When trigonal GaNO4 in P3_221 is calculated with SevenNet-l3i5 (machine-learned potential), the modulus of rigidity (Hill average) is 31.49 GPa, the VRH Young's modulus is 82.98 GPa, the c11 is 102.6 GPa, the c12 is 49.94 GPa, the c13 is 56.04 GPa and the c33 is 175.4 GPa. We ran PET-MAD-S 1.6 (machine-learned potential) on Al6P5As in P3m1 and found that its modulus of rigidity (Hill average) is 46.32 GPa, its VRH Young's modulus is 115.9 GPa, its c11 is 148.2 GPa, its c12 is 47.10 GPa, its c13 is 37.23 GPa and its c33 is 158.9 GPa. We ran hybrid DFT (HSE06) on tetragonal Sc2LaS4Cl in P4/mmm and found that its calculated band gap is 1.5 eV. We ran MACE-MPA-0 (machine-learned potential) on LiZnP in F-43m and found that its modulus of rigidity (Hill average) is 44.22 GPa, its VRH Young's modulus is 109.7 GPa, its c11 is 126.7 GPa, its c12 is 42.27 GPa, its c44 is 45.61 GPa and its Hill-averaged Poisson ratio is 0.240. When a sheet of GeSb2Se4 is calculated with rev-vdW-DF2 (remark: doubtful), the ionization energy is 5.0 eV. When rhombohedral Pb7C3Ge4 in R3m is calculated with DFT (PBE), the E_form is 0.9 eV atom⁻¹. When orthorhombic strontium yttrium tantalate in Amm2 is calculated with DFT (PBEsol), the E_form is -3.1 eV atom⁻¹. We ran PBE+D3(BJ) on hexagonal indium gallium sulfide (InGaS2) in P-6m2 and found that its unit-cell parameter a is 3.728 Å, its c-axis lattice parameter is 15.72 Å, its density is 4.364 g cm⁻³ and its average distance from each atom to its closest neighbor is 2.441 Å. When cubic magnesium zinc aluminum oxide (MgZnAl4O8) in F-43m is calculated with DFT (PBEsol), the average volume per atom is 10 Å3/atom. In the lab, unstrained TiN (rock-salt (B1), Fm-3m) shows a Debye temperature of 636 K. We ran MACE-MPA-0 (machine-learned potential) on TiN in Fm-3m (on the lattice of ScN) and found that its polycrystalline longitudinal sound velocity is 7.255 km/s, its transverse sound velocity vt of the polycrystalline aggregate is 4.370 km/s and its θD from the mean sound velocity is 637.1 K. We ran PBE+SOC on L12 NbZn3 in Pm-3m and found that its DOS within ~0.2 eV of EF is 0.359 states/eV per atom and its avg. Fermi velocity vF is 5.340 10⁵ m/s. We ran DFT-LDA on hexagonal V2ScN2Cl in P-6m2 (remark: doubtful: it includes the strain energy of another functional's geometry) and found that its E_form is -1.4 eV atom⁻¹. We ran optB86b-vdW on monoclinic SnSiO4 in P2_1 and found that its calculated direct gap Eg,dir is 3.137 eV. We ran rev-vdW-DF2 on monoclinic Sn3GeO4 in Cm (-1% uniaxial deformation along [001]) and found that its E_strain is 0.317 meV atom⁻¹ and its uniaxial stress (tension positive) is -0.353 GPa. When TaMoC2 in P4/mmm is calculated with DFT (r2SCAN), the c13 is 172.1 GPa, the c33 is 671.1 GPa, the c44 is 161.8 GPa, the Hill-averaged Poisson ratio is 0.259, the polycrystalline longitudinal sound velocity is 7.206 km/s and the transverse sound velocity vt of the polycrystalline aggregate is 4.108 km/s. When hexagonal scandium indium aluminum oxide (ScIn2AlO6) in P-6m2 is calculated with GW (G0W0 from PBE), the calculated band gap is 3.5 eV.